When a Ga atom (bonded to 4 O at 1.79 to 1.89 Å) (the lower in coupling of 2 such) in amorphous Ga-Zn oxide (Ga:Zn = 2:1) (defect-free, quenched sample 3) is calculated with LAK on r²SCAN geometries (remark: such values missed their lab check; a learned potential made the glass; the sign means little, as η is near 1), the ⁷¹Ga quadrupolar coupling constant C_Q is -21.2 MHz.

We ran r²SCAN with semicore states on a Ga atom (bonded to 4 O at 1.84 to 1.92 Å) in amorphous In-Ga-O with In:Ga = 1:5 (melt-quench model no. 5, without defects) (remark: such values missed their lab check; a learned potential made the glass) and found that its ⁷¹Ga quadrupolar coupling constant C_Q is 21.7 MHz.

When a Ga atom (bonded to 4 O; 3.89 Å from the defect) at an O vacancy holding one H (charge -1; as H on metal; the missing O was bonded to 2 Ga and 1 Zn; nearest metals Ga at 1.6 Å, Ga at 1.6 Å, Zn at 2.3 Å, Ga at 2.9 Å and Ga at 3.1 Å) in amorphous Ga-Zn-O with Ga:Zn = 5:1 is calculated with DFT-r2SCAN (remark: such values missed their lab check; a learned potential made the glass; metals trap two of the electrons), the ⁷¹Ga quadrupolar coupling constant C_Q is -9.8 MHz and the asymmetry η_Q of the quadrupole coupling tensor is 0.58.